* NiMnCr2O6 (R3): DFT (PBE) magnetic moment per atom 0.70 Bohr magnetons per atom
* CsCu2Cl3 (Cmcm): r2SCAN meta-GGA magnetic moment per atom 0.00 Bohr magnetons per atom